BiP2SbTe6 (Cm) by rev-vdW-DF2 → energy relative to the composition-weighted average of SbPTe3 and BiPTe3 in their C2/m forms 0.669 meV/atom